Au₂CuTe₄Ti (No. 121)
functional: PET-MAD-S 1.6 (machine-learned potential)
C44: 4.87 GPa
VRH Poisson's ratio: 0.464

C10H6Cl2AuI4N2 (P-1)
functional: vdW-DF3-opt1
average DOS within approximately ±0.4 eV of the Fermi level: 0.112 states/eV per atom

ordered Sc₄As₀.₅P₀.₅Bi₃ (No. 71), -0.5% (100) biaxial strain
functional: r2SCAN
calculated E_g: 0.0 eV

CsCl-type InPd
functional: HSEsol
calculated E_g: 0.0 eV
experimental value: band gap 0 eV (B2, a metal, no gap)

Sr2ZrPtO6 (I4/m)
functional: PBEsol
V/N: 13 Å3/atom

Mg₂O₆TaY (No. 146)
functional: HSE06
calculated E_g: 6.2 eV

trirutile O₆Ta₂V, (100) biaxial strain, ε_∥ = +2%, ε_⊥ = 0
functional: r2SCAN
remark: not the ground state
magnetic moment: 0.3 Bohr magnetons per atom

MnSe₃V (No. 11), +2.25% (001) biaxial strain
functional: r2SCAN+rVV10
V/N: 21 Å3/atom

Al₂Co₂IrMn₂Ni (No. 74)
functional: SevenNet-l3i5 (machine-learned potential)
lowest optical phonon frequency at Γ (imaginary shown as negative): 71.60 cm⁻¹

RuIr3 (Pm-3m)
functional: vdW-DF
average DOS within approximately ±0.2 eV of the Fermi level: 1.058 states/eV per atom

C₂H₆N₁₀O₂ (No. 2), -1% (001) biaxial strain
functional: rVV10
calculated direct gap E_g,dir: 3.124 eV

Pb3CdSnTe5 (R3m), +1.6% biaxial strain in the (0001) plane, other dimensions held
functional: SG4
calculated direct gap E_g,dir: 0.555 eV